Simulation summary

The (11-20) facet of ordered Cs0.5K0.5Br (No. 166) (9.9 Å film) was studied in PET-MAD-S 1.6+D3(BJ) (machine-learned potential), where its E_surf equals 0.28 J m-2.